Si in Fd-3m, cleavage through a sheet of Sb on Si sites in the (100) plane, 1.69 Sb per nm² or 1 per 4 primitive cells of the plane, neutral cell, cut between atomic planes 1.36 Å apart | PBEsol on rescaled r2SCAN geometries (remark: not checked against measurements; may be of another magnetic state) | E_seg per Sb atom (bulk → relaxed cleavage surface, negative values weaken cohesion): -1.56 eV | change in relaxed work of separation ΔW_sep/W_sep,0 relative to the pure crystal: -15.8 % | ideal work of separation to form two relaxed surfaces: 2.25 J m-2
hydroxylated α-quartz SiO2(0001) with 9.7 geminal silanols per nm², etch step (*O)2SiF2 + HF(g) + H2O(g) → (*O)SiF3 + *OH + H2O(g) (HF breaking the Si-O back bond, with H2O as the proton's relay), surface area of 1.44 nm² per cell | RPBE//r2SCAN+rVV10 (remark: r2SCAN+rVV10 missed its lab check on barriers; a higher saddle may lie on the way; a lower path may exist; the saddle covers only a later part of the step; the saddle covers only part of the step) | reverse activation barrier relative to the adsorbed products: 0.76 eV
monoclinic Ga2O3, interstitial N atom (N_i), zero net charge, N↑ − N↓ = 1 | r2SCAN | minimum principal value of the onsite force-constant tensor Φii of the nitrogen atom: 4.8 eV/Å² | on-site force constant of N along the intermediate principal axis: 30.0 eV/Å² | N self-force constant along the stiffest principal axis: 46.5 eV/Å²
wurtzite-type Al0.86B0.14N(0001) capacitor with N-terminated TiN(111) electrodes at zero bias, 8 cation planes thick, ordered alloy with zigzag chains of the rarer cation, rock-salt TiN strained to fit the film, single domain, at the interface that the polarization points away from | r2SCAN+rVV10 (remark: not checked against measurements; an electrode reconstructed; an interface reacted) | areal density of contacts between nitrogen in the film and titanium in the electrode: 10.8 per nm² | shortest contact distance between film N and electrode Ti atoms: 1.94 Å | average N–Ti contact length (N in the film, Ti in the electrode): 2.09 Å | areal density of contacts between boron in the film and titanium in the electrode: 1.8 per nm² | shortest contact distance between film B and electrode Ti atoms: 2.47 Å | average B–Ti contact length (B in the film, Ti in the electrode): 2.47 Å
3C-GaP, interstitial B atom (B_i), q = +1, defect density 1×10²⁰ cm⁻³, without phonon-carrier scattering | PBEsol (partly with r2SCAN force constants) + T-matrix and Boltzmann transport (remark: the same calculation in r2SCAN missed its lab check on dopants that give free carriers; the defect's scattering is probably a little low; from a small supercell, whose images affect the defect strongly) | defect contribution to the mean phonon scattering rate at 0.5 THz: 0.15 ns⁻¹ | defect contribution to the mean phonon scattering rate at 1 THz: 5.8 ns⁻¹ | defect contribution to the mean phonon scattering rate at 1.5 THz: 130 ns⁻¹ | defect contribution to the mean phonon scattering rate at 2 THz: 78 ns⁻¹ | defect contribution to the mean phonon scattering rate at 3 THz: 65 ns⁻¹
cubic ordered AlSb0.75As0.25 in P-43m, P incorporated on the Al sublattice (PAl), ordered alloy | G0W0@r2SCAN + r2SCAN+rVV10 relaxation energies (remark: spin-orbit coupling matters here, and is left out; not converged with the cell's size; not checked against measurements) | (0/1+) thermodynamic transition level above the valence band edge: 0.75 eV
monoclinic HfO2 in P21/c, S on O's site next to Sn on Hf's site, charge 0, on the O site with 3 Hf at 2.04 to 2.14 Å | r2SCAN | Q_O (Bader, single atom at r = 3.1 Å from the defect centre): -1.34 e | Q_Hf (Bader, single atom at r = 3.2 Å from the defect centre): 2.66 e | Q_Hf (Bader, single atom at r = 3.3 Å from the defect centre): 2.56 e | Q_O (Bader, single atom at r = 3.3 Å from the defect centre): -1.35 e | Q_O (Bader, single atom at r = 3.4 Å from the defect centre): -1.35 e | Q_O (Bader, single atom at r = 3.6 Å from the defect centre): -1.35 e
an extra Fe atom in hydrogenated amorphous silicon carbonitride (SiCN:H) with 39% H, charge 0, mean over cells' lowest sites | PBEsol on r2SCAN geometries (remark: not checked against measurements; the glass is a bond-switching model) | solution energy relative to bulk Fe: 2.87 eV | incorporation energy relative to an isolated Fe atom: -2.79 eV
a-InGaZnO4 model prepared by cooling at 3 K/ps, metal with a share of the trapped electrons at interstitial H (charge -1; with two electrons trapped on metals) | LAK ΔSCF on r2SCAN geometries (remark: not checked against measurements; a learned potential made the glass; most sites may ionize in a larger cell; some sites aren't minima in HSE06; most sites include a lasting rearrangement of the glass; most sites are probably less stable than at charge +1) | 1σ scatter in ΔEB(In 3d) over 33 sites where the atom is In: 0.32 eV
Mg-doped AlAs (F-43m, 6.25% of Al sites substituted, 1.4×10²¹ cm⁻³), periodic dopants in charge state q = 0, undoped lattice parameters from r2SCAN, w/o SOC | HSE06 on r2SCAN geometries (remark: this method missed its lab check) | m*h,opt: 0.588 m0 | ħω_p: 1.79 eV
SiBrI2* → SiI2* + Br* on C49 TiSi2(021) (Si-terminated, a < c < b setting) | rev-vdW-DF2 (remark: this method missed its lab check; the surface itself rearranges; an adsorbate has partly split) | activation barrier relative to the adsorbed reactant: 0.39 eV
aqueous reaction of water with the SiGe model cluster SiH2(GeH3)-GeH3 that breaks the Si–Ge bond, microsolvated by 2 additional waters, in pure water, direct adduct-free channel | LC-ωPBE-D3(BJ)/SMD//B3LYP-D4 (remark: this method missed its lab check; in ωB97M-V/SMD it lies below a neighboring minimum, so is no barrier from that side) | ΔG(separated reactants → TS2) at 25 °C with 2 H transfers in TS2: 115.9 kJ/mol
amorphous indium zinc oxide with an atomic In:Zn ratio of 2:1, O atom (bonded to 4 In; 2.96 Å from the defect) at an O vacancy holding one H (charge +1; as H on metal; the missing O was bonded to 2 In and 2 Zn; nearest metals Zn at 2.2 Å, Zn at 2.3 Å, In at 2.3 Å, In at 2.6 Å and In at 3.0 Å) | HSE06 on r2SCAN geometries (remark: such values missed their lab check; a learned potential made the glass; the sign means little, as η is near 1) | ¹⁷O quadrupolar coupling constant C_Q: -1.85 MHz
CH2CCH2 on CH3C-precovered Ir(111) (6.2 CH3C/nm²), in-plane cell area 1.61 nm² | rev-vdW-DF2 (remark: this method missed its lab check on clean surfaces; the clean surface's cell may differ in width) | weakening of adsorption relative to the clean surface (positive if weaker): 0.89 eV
Si-for-Ni substitution at the NiAl(110)‖w-AlN(000-1) (N-terminated) coincidence interface, substitutional solute on the Ni sublattice at 2.8 Å from the interfacial plane, 0.93 nm² per solute, 8:11 supercell matching, rotation 12.4°, in-plane strain in AlN of 3.7% and -2.7% | r2SCAN (remark: not checked against measurements; an idealized interface, with no sites tried inside the AlN) | ΔE_seg from a substitutional site in bulk NiAl (negative = attractive): -2.55 eV
wurtzite GaN, Si–N defect pair (Si_Ga–N_i), charge +1, spin 1/2, about Cs symmetry, nucleus: N with 4 Ga at 1.92 to 1.95 Å, 2.85 Å from the atom with the most spin, mean of 2 alike | r2SCAN on HSE06 geometries (remark: in a test radical the isotropic part was over 25% off the all-electron value) | ¹⁴N isotropic hyperfine coupling constant: 4.97 MHz | ¹⁴N anisotropic hyperfine constant b (A∥ = a + 2b): 1.37 MHz